DFT results

A surface O atom (bonded to H and 2 La, and to Zr of the adsorbate; donating an H bond to O; 0.1 Å above the adsorbate-free surface's top heavy atom) beside the adsorbed product of the step O-H* + ZrCp(NMe2)3 → O-Zr(C5H5)(NMe2)2* + HNMe2 on hydroxylated hexagonal La2O3(0001) (10.0 OH/nm²) (0.83 nm⁻² coverage) was studied in r2SCAN on r2SCAN+rVV10 geometries (remark: one of several forms of this termination; the surface is metastable, as it has a lower form; the product may have lower forms; a little less sure, as it converged slowly), where its Bader charge on core-ionised O, counting the hole's positive charge equals -0.85 e. Within r2SCAN on r2SCAN+rVV10 geometries, a surface O atom (bonded to H and 2 Al, and to Ti of the adsorbate; donating an H bond to O; 1.4 Å below the adsorbate-free surface's top heavy atom) beside intact adsorbed TiF4 on amorphous Al2O3 bearing 7.2 OH groups per square nanometer (0.90 nm⁻² coverage) (remark: one small patch, and a learned potential made the glass; the surface is metastable, as it has a lower form; partly dissociated, with a bond stretched by over 18%; a bond of the surface opens) is found to have an O Bader charge (ground state) of -1.50 e and a Bader charge on core-ionised O, counting the hole's positive charge of -0.91 e. An O atom (in C5H7O2; bonded to C, and to In of the surface; one of 2 alike) of reacted acetylacetone (enol) (split into C5H7O2 (on In) and H (on O)) on bare (111) slab of bixbyite-phase In2O3 (0.56 nm⁻² coverage) was studied in r2SCAN on r2SCAN+rVV10 geometries (remark: other products may be lower), where its O Bader charge (ground state) equals -1.24 e, its Bader charge on core-ionised O, counting the hole's positive charge equals -0.74 e and its Bader electrons gained by the adsorbate upon core-hole creation (overestimates the charge transfer) equals 0.21. Within DFT (r2SCAN), the O interstitial in tetragonal Al2Cu in I4/mcm (energetically preferred site, O with 4 neighboring Al) is found to have an O Bader charge of -1.83 e and a QTAIM atomic basin volume of O of 13.1 Å3. Within r2SCAN on r2SCAN+rVV10 geometries, a surface O atom (bonded to Ga, and to C of the adsorbate; 0.4 Å above the adsorbate-free surface's top heavy atom) beside intact adsorbed CoCp(CO)2 on bare amorphous InGaZnO4 (coverage 0.86 per nm²) (remark: one small patch, and a learned potential made the glass; a bond of the surface opens) is found to have an O Bader charge (ground state) of -1.22 e and a Bader charge on core-ionised O, counting the hole's positive charge of -0.72 e. Within r2SCAN on r2SCAN+rVV10 geometries, a surface O atom (bonded to H and 2 Ga; donating an H bond to O; 0.2 Å below the adsorbate-free surface's top heavy atom) beside reacted hexafluoroacetylacetone (enol) (split into C5HF6O2 (on Ga and O) and H (on O)) on bare β-Ga2O3(010) (coverage 0.73 per nm²) (remark: the surface is metastable, as it has a lower form; other products may be lower) is found to have an O Bader charge (ground state) of -1.35 e and a Bader charge on core-ionised O, counting the hole's positive charge of -0.84 e. A surface O atom (bonded to H and Al, and to Hf of the adsorbate; donating an H bond to Cl; 0.1 Å below the adsorbate-free surface's top heavy atom; one of 3 alike) beside intact adsorbed HfCl4 on AlN(0001) surface with 3/4 of the topmost Al atoms terminated by OH and the remaining 1/4 by H2O (1.00 nm⁻² coverage) was studied in r2SCAN on r2SCAN+rVV10 geometries (remark: the slab has an unscreened polarization field; the surface is metastable, as it has a lower form; at best metastable, as a reacted form is lower; a bond of the surface opens), where its O Bader charge (ground state) equals -1.48 e, its Bader charge on core-ionised O, counting the hole's positive charge equals -0.90 e and its difference between the highest and lowest initial-state O 1s shifts of like atoms equals 0.27 eV. Within r2SCAN on r2SCAN+rVV10 geometries, an O atom (in ClMoO2; bonded to Mo; one of 2 alike) of the adsorbed product of the step Ge-H* + MoO2Cl2 → Ge-MoO2Cl* + HCl on germanium (100) surface in the 2×1 reconstruction with one hydrogen atom bonded to each dimer atom (0.78 nm⁻² coverage) (remark: the product may have lower forms; less sure, as electrons probably drifted into a level that the hole pulls down) is found to have a Bader charge on core-ionised O, counting the hole's positive charge of -0.57 e and a Bader electrons gained by the adsorbate upon core-hole creation (overestimates the charge transfer) of 0.61. Within DFT (r2SCAN), a complex of the F interstitial and the H interstitial in baddeleyite-type HfO2 (charge state 0) is found to have an O Bader charge (one atom, 4.0 Å from the defect center) of -1.28 e, an O Bader charge (one atom, 4.3 Å from the defect center) of -1.35 e and an O Bader charge (one atom, 5.5 Å from the defect center) of -1.27 e. A surface O atom (bonded to Si, and to Hf of the adsorbate; 0.4 Å below the adsorbate-free surface's top heavy atom) beside the adsorbed product of the step Hf-O-H* + InMe3 → Hf-O-InMe2* + CH4 (earlier: HfCl4 binds at O-H and loses Cl as HCl, then H2O replaces the grafted group's Cl with OH, releasing HCl (three times)) on α-cristobalite SiO2(101) with 4.9 Q³ silanols/nm² (0.61 nm⁻² coverage) was studied in r2SCAN on r2SCAN+rVV10 geometries (remark: the product may have lower forms), where its O Bader charge (ground state) equals -1.45 e and its Bader charge on core-ionised O, counting the hole's positive charge equals -0.82 e. An O atom (bonded to C; O-C 1.17 Å) of intact adsorbed Co(CO)3(NO) on clean (110) surface of NiAl (1.08 nm⁻² coverage) was studied in r2SCAN on r2SCAN+rVV10 geometries, where its O Bader charge (ground state) equals -1.15 e, its Bader charge on core-ionised O, counting the hole's positive charge equals -0.75 e and its Bader electrons gained by the adsorbate upon core-hole creation (overestimates the charge transfer) equals 0.90. Within r2SCAN (VASP), substitutional O on the Si site at the (4,1) stacking fault on the (0001) plane in hexagonal SiC in P6_3mc (polytype 4H, Zhdanov numbers along the outward normal of the Si face, net charge 0) is found to have an oxygen Bader net charge at the nearest site to the fault plane of -0.7 e, a d_min(O–C) at the site closest to the fault plane of 1.608 Å, an off-center displacement of O at the site closest to the fault plane of 0.38 Å, a Bader charge of O far from the fault of -0.7 e, a shortest O–C bond length far from the fault of 1.610 Å and an off-site shift Δr(O) at a site remote from the fault of 0.38 Å.